{"compound": "MgAgCuIn", "space_group": "F-43m", "method": "r²SCAN", "electronic density of states near the Fermi level (within about 0.2 eV) [states/eV per atom]": 0.197, "average Fermi velocity [10⁵ m/s]": 14.23, "unscreened plasma energy averaged over polarisation directions [eV]": 7.696, "direction-averaged ρλ [10⁻¹⁶ Ω m²]": 11.67}
{"compound": "cubic perovskite Cl₃CsHg", "method": "PBEsol+SOC", "electronic density of states near the Fermi level (within about 0.2 eV) [states/eV per atom]": 0.136}